Calculated properties

At the r²SCAN+rVV10 level, InAlSe₂ (I4/mcm, tetragonal) shows a volume per atom of 25.4 Å³/atom. According to r²SCAN+rVV10, antiperovskite Sr3PbO (Pm-3m) has a G-modulus of 41 GPa and an elastic modulus (E) of 95 GPa. According to r2SCAN meta-GGA, Ga₃Al₁₀O₁₇ (Cmcm, orthorhombic) has a volume per atom of 10.5 Å³/atom. According to r2SCAN meta-GGA, LiAg₂Cl₃(011̄2) (P3̄m1, trigonal) has an ionisation energy of 6.04 eV. According to r²SCAN+rVV10, CuMgAlTe₃ (P2₁/c, monoclinic) has a calculated density of 5.05 g/cm³, a decomposition energy (negative if stable) of 81 meV/atom and a cohesive energy E_c of 3.39 eV per atom. At the r2SCAN meta-GGA level, the (110) surface of Rb3SiTe3 (C2/m) shows a specific surface energy of 0.22 J/m². At the r²SCAN+rVV10 level, AlSn₂Bi (R3̄m, rhombohedral) shows a volume per atom of 27.0 Å³/atom. According to r2SCAN meta-GGA, MgSnP2 (Pbam) has an E_f of -0.37 eV per atom.